Computed values

## RbC6HO4Cl2·2H2O (P21/c)
r2SCAN+rVV10 shifted to the HSE06 gap results
direct absorption coefficient at 589 nm: 4.9 per μm
ideal PCE at 0.5 μm absorber thickness (direct transitions only): 20.9 %

## Ti3Mo2Au (P4/mmm)
r²SCAN results
magnitude of e²qQ/h at the Au site: 378 MHz
highest NQR transition frequency for Au: 189 MHz